Simulation summary

r²SCAN predicts that an O atom (bonded to 1 In and 2 Ga at 1.82 to 2.25 Å) in underdense amorphous InGaZnO4 of density 5.24 g/cm³ (defect-free quenched configuration #6) (remark: such values missed their lab check; a learned potential made the glass) has an electric quadrupole coupling constant C_Q of the O-17 nucleus of 4.90 MHz and an asymmetry ηQ of the quadrupole coupling tensor of 0.53.

transition-state theory on r²SCAN+rVV10 predicts that H2 adsorbed on amorphous SiO2 with 4.1 OH per nm² plus the O-WF5* groups left by O-H* + WF6 → O-WF5* + HF (1.45 nm² slab cell, gas phase at 10 Pa) (remark: not checked against measurements; one patch of a glass that a learned potential made; the reference surface relaxed to a lower form; the slab has a lower form) has a log10 of the equilibrium fractional coverage by the intact molecule at 250 °C, ignoring reactions of -7.7.

ωB97M-V/SMD//B3LYP-D4 with 12 explicit outer waters gives [Zn(CH5N)(H2O)5]²⁺ dissolved in water (octahedral, singlet, ligand bound by 1 amine N; ligand, in any protonation state: methylamine) a combined IAO charge of all outer-sphere H2O molecules of 0.48 e.

r²SCAN+rVV10 with HSE06 band edges predicts that interstitial P in γ-InSe in R3m (remark: a lower state may be missing) has a (+1/0) CTL above the VBM of 0.27 eV, a (+1/0) CTL below the CBM of 0.88 eV, a (0/-1) CTL above the VBM of 0.68 eV and a (0/-1) CTL below the CBM of 0.47 eV.